Calculated properties

## LiMgInO3 [Imm2], (010) surface, 4.3 Å film
SCAN results
ionization energy: 5.62 eV

## KSrBr3 [Cmcm], (100) surface, 8.8 Å film
hybrid DFT (HSE06) results
ionization energy: 6.96 eV

## Ac2MgO4(100) [I4/mmm, No. 139], 9.8 Å thick film
HISS results
ionization energy: 4.95 eV

## MnCuCs2Cl6(100) [I4/mmm, No. 139], 10.8 Å thick film
DFT (r2SCAN) results
ionization energy: 5.77 eV